First-principles data

At the DD-r2SCAN + one-dimensional multiphonon theory with HSE06 coupling level, the point defect Fe_Hf in monoclinic HfO₂ (total magnetization (μB): 4 for q = 0, 5 for q = -1) (remark: the spin is unsure; the host also self-traps holes; from an extrapolated curve; near or past the s-wave limit, so it only shows fast capture; such values missed their lab check badly, and real capture can be far faster) shows a hole capture cross section by direct multiphonon emission at room temperature for the defect in charge state -1 of 4.4e-14 cm².

According to r2SCAN+SOC, YMgCu4 (F-43m) (r2SCAN structure) has a product of bulk resistivity and electron mean free path, ρ₀λ, for constant mean free path of 13.2 ×10⁻¹⁶ Ω m².